Computed values

RPBE on rescaled r2SCAN geometries predicts that the substitutional-interstitial Al-O pair (Al on the Cu site) in Cu (Fm-3m, #225) (108-site supercell, pair separation 3.24 Å, 3 common host neighbors, O coordinated by 6 Cu) (remark: not checked against measurements) has an E<sub>bind</sub> (> 0 attractive, < 0 repulsive) of -0.042 eV.